Computed values

orthorhombic ordered Cd0.25Zn0.75S [No. 38]
functional: PW91
hole conductivity effective mass (directional harmonic mean): 0.487 m₀

RbLiNb2O6 [R3]
functional: GGA-PBE
hole conductivity effective mass (directional harmonic mean): 3.114 m₀